crystal & symmetry & system & method & remark & result \\
\hline
amorphous Ga$_2$O$_3$ (a-Ga$_2$O$_3$) & - & O atom (bonded to 3 Ga; 2.47 Å from the defect) at interstitial H (charge +1; as a hydroxyl; nearest metals Ga at 2.5 Å, Ga at 2.5 Å, Ga at 2.7 Å, Ga at 2.9 Å and Ga at 3.1 Å) & LAK on r2SCAN geometries & such values missed their lab check; a learned potential made the glass & ¹⁷O NMR quadrupolar coupling parameter C_Q 5.47 MHz \\
non-crystalline Ga-Zn oxide of metal composition Ga:Zn = 1:5 & - & O atom (bonded to 1 Ga and 3 Zn; 3.04 Å from the defect) at an O vacancy (charge +2; the missing O was bonded to 4 Zn; nearest metals Zn at 1.9 Å, Zn at 2.0 Å, Zn at 2.3 Å, Zn at 2.4 Å and Ga at 2.9 Å) & DFT-r2SCAN & not checked against measurements; a learned potential made the glass; without the cell's charged background, about 0.2 eV higher per unit of positive charge; with the core hole its sign may differ & initial-state oxygen 1s core-electron binding energy minus its mean value in the film without defects -0.20 eV; initial-state O 1s core-level binding energy shift relative to the same atom in the defect-free structure 0.17 eV \\
an extra Sb atom in amorphous SiBCN with 8% H & - & mean over cells' lowest sites & DD-PBE0 on r2SCAN geometries & not checked against measurements; the glass is a bond-switching model; the guest binds to a flaw of the glass in some cells; inside a band & transition level ε(4+/3+) measured from the VBM -0.25 eV \\
B-Nb$_2$O$_5$ & - & Cr in an interstitial position & DFT-HSE06 & a lower state may be missing; less sure for a partly filled d or f shell; a charge may not be stable; the host's gap is unsure; this method missed its lab check & transition level ε(3+/2+) measured from the VBM 3.72 eV; transition level ε(3+/2+) measured down from the CBM 0.36 eV; transition level ε(2+/+) measured from the VBM 3.79 eV; transition level ε(2+/+) measured down from the CBM 0.29 eV \\
bimolecular gas-phase exchange GaH$_2$(CH$_3$) + BH$_3$ → GaH$_3$ + BH$_2$CH$_3$ & - & - & ωB97X-D3(BJ) & - & r_Ga–H (new bond in product 1) 1.57 angstrom; MBO(Ga–H) for the new bond in the first product 0.96; Hirshfeld atomic charge of gallium in product 1 0.40 e; B–C internuclear separation for the new bond in the second-listed product 1.56 angstrom; BO_Mayer(B–C) of the new bond in product 2 1.16; q(B) (Hirshfeld, second product) 0.18 e \\
4H-SiC & P63mc & S on C's site next to vanadium (V, which isn't a vacancy) on Si's site, in its lowest form at each charge & DFT-HSE06 & not checked against measurements & defect level E(+2/+1) − E$_v$, hydrostatic strain with ΔV/V₀ = -1.5% 1.032 eV; defect level E(+2/+1) − E$_v$, hydrostatic strain with ΔV/V₀ = +1.5% 0.959 eV; Fermi level above E$_V$ at which the stable charge state changes between +2 and +1, with -2% biaxial strain in the (001) plane 0.959 eV; Fermi level above E$_V$ at which the stable charge state changes between +2 and +1, with +2% biaxial strain in the (001) plane 0.844 eV; ε(+2/+1) − E$_{VBM}$ for the lowest-energy orientation under [100] uniaxial stress at -1% strain 0.940 eV; ε(+2/+1) − E$_{VBM}$ for the lowest-energy orientation under [100] uniaxial stress at +1% strain 0.949 eV \\
H interstitial in amorphous In-Nb-O (In:Nb = 5:1) & - & q = +1, H attached to an O that binds In at 2.25 Å, 2.31 Å and 2.38 Å, with the second-nearest O 2.07 Å from H & DFT-r2SCAN & a learned potential made the glass; this method's wavenumbers just missed their lab check & harmonic O–H bond-stretching wavenumber 3508 cm⁻¹; O-H bond length 0.978 angstrom; Q$_B$(H) 0.58 e \\
OH/H-terminated Si(100)-(2×1) (one of each per dimer, all OH on the same side of the dimer row) & - & N atom (in C6H19AlN3; bonded to H, 2 C and Al) of reacted Al(NMe2)3 (turned into C6H19AlN3 (with H from the slab, on O)), adsorbate coverage of 0.85 per nm² & PBEsol ΔSCF on r2SCAN+rVV10 geometries & not checked against measurements; the surface is metastable, as it has a lower form; other products may be lower & binding-energy shift of the N 1s photoelectron peak relative to N attached to 2 C and one Al in gaseous tris(dimethylamino)alane 2.24 eV \\
La-for-W substitution in amorphous W$_2$C & - & site-averaged & RPBE on r2SCAN geometries & not checked against measurements; a learned potential made the glass; some hops end in hardly any well; only 1 site gave a value; sites were chosen for an easy hop of the host's atom & migration energy for exchange with a neighbouring W vacancy 0.24 eV \\
amorphous In2O3 & - & O atom (bonded to 3 In at 2.06 to 2.14 Å) (the lower in coupling of 2 such), defect-free, quenched sample 6 & HSE06 on r2SCAN geometries & such values missed their lab check; a learned potential made the glass & ¹⁷O NMR quadrupolar coupling parameter C_Q 4.24 MHz \\
bare Cu(111) & - & C atom (bonded to 2 H, N and C; one of 4 alike) of intact adsorbed Hf(NEtMe)4, coverage 0.67 per nm² & PBEsol ΔSCF on r2SCAN+rVV10 geometries & not checked against measurements & core-level C 1s binding-energy shift (relative to C bonded to 2 H, N and C in gaseous Hf(NEtMe)4, after adding the adsorbate-free surface's work function) -0.39 eV \\
amorphous ZrO2 on amorphous SiO2 & - & Zr atom (bonded to 6 O at 1.94 to 2.55 Å; 2.8 Å from the defect's centre; 1.8 Å into the amorphous ZrO2 from the interface) at interstitial H (charge +1; 0.9 Å into the amorphous ZrO2 from the interface) in a stack & HSE06 ΔSCF & atoms' shifts narrowly missed their lab check; one small model of the interface; includes a wider rearrangement of the stack & ΔBE (Zr 3d, same atom, with defect minus without) 0.15 eV \\